Simulation summary

r2SCAN+rVV10 run on 1T-hafnium disulphide, Ga at the Hf position finished: nearest-neighbour Ga–S distance, charge state +1 = 2.26 Å, off-center distance of the Ga dopant, charge state +1 = 0.88 Å, nearest-neighbour Ga–S distance, charge state -1 = 2.48 Å, off-center distance of the Ga dopant, charge state -1 = 0.01 Å